Simulation summary

When the reaction B2* → 2 B* on Al-terminated θ-CuAl2(001) is calculated with rev-vdW-DF2 (remark: the saddle has no imaginary mode on a rigid slab; the surface itself rearranges; the barrier may be too low, as DFT didn't follow the whole path), the B···B distance in the TS, breaking bond is 2.58 Å, the transition-state net Bader charge of the adsorbate is -4.18 e and the ZPE correction to the forward barrier is -0.05 eV. We ran rev-vdW-DF2 on BBB* dissociation to B2* + B* on the RhAl(110) surface exposing both Al and Rh (remark: the barrier may be too low, as DFT didn't follow the whole path) and found that its B···B distance in the TS, breaking bond is 2.48 Å, its magnitude of the imaginary frequency at the transition state in the rigid-slab approximation is 95 cm⁻¹, its transition-state net Bader charge of the adsorbate is -1.02 e and its ZPE correction to the forward barrier is -0.04 eV.